Simulation summary

## Sn6Nb6Y in P6/mmm
DFT-r2SCAN results
absorption cross section per unit volume of a small sphere in water from 400 to 700 nm: 14 μm²/μm³
absorption cross section per unit volume of a small sphere in water from 700 to 1350 nm: 4.7 μm²/μm³

## RuCr4Ta5 in P4/mmm
DFT-r2SCAN results
absorption cross section per unit volume of a small sphere in water from 400 to 700 nm: 9.1 μm²/μm³
absorption cross section per unit volume of a small sphere in water from 700 to 1350 nm: 4.7 μm²/μm³

## GaZn2Ni9 in P4/mmm
DFT-r2SCAN results
absorption cross section per unit volume of a small sphere in water from 400 to 700 nm: 18 μm²/μm³
absorption cross section per unit volume of a small sphere in water from 700 to 1350 nm: 3.4 μm²/μm³

## CdHg2Cs3Br9 in P-3m1
r2SCAN+rVV10 results
absorption cross section per unit volume of a small sphere in water from 400 to 700 nm: 4.9 μm²/μm³
absorption cross section per unit volume of a small sphere in water from 700 to 1350 nm: 2.5 μm²/μm³

## BiCu3 in Pm-3m
DFT-r2SCAN results
absorption cross section per unit volume of a small sphere in water from 400 to 700 nm: 14 μm²/μm³
absorption cross section per unit volume of a small sphere in water from 700 to 1350 nm: 5.4 μm²/μm³

## VWMo4 in Cmmm
DFT-r2SCAN results
absorption cross section per unit volume of a small sphere in water from 400 to 700 nm: 9.8 μm²/μm³
absorption cross section per unit volume of a small sphere in water from 700 to 1350 nm: 4.0 μm²/μm³

## AgLa8 in I4/mmm
DFT-r2SCAN results
absorption cross section per unit volume of a small sphere in water from 400 to 700 nm: 14 μm²/μm³
absorption cross section per unit volume of a small sphere in water from 700 to 1350 nm: 2.8 μm²/μm³

## V2Zr2C3 in C2/m
DFT-r2SCAN results
absorption cross section per unit volume of a small sphere in water from 400 to 700 nm: 16 μm²/μm³
absorption cross section per unit volume of a small sphere in water from 700 to 1350 nm: 5.7 μm²/μm³